Simulation summary

- Na2BeGeP2 [P3m1]: DFT-LDA conduction-band effective mass 0.37 m0
- Pt2GaS3 [Cm]: GGA-PBEsol density of states within about 0.4 eV of the Fermi energy 0.323 states/eV per atom
- SrMg2Zn2 [I4/mmm]: r²SCAN atomic volume 24.0 Å³ per atom
- PdNb2S6 [C2/m], -1.2% (010) biaxial strain: r2SCAN+D3(BJ) atomic volume 18.9 Å³ per atom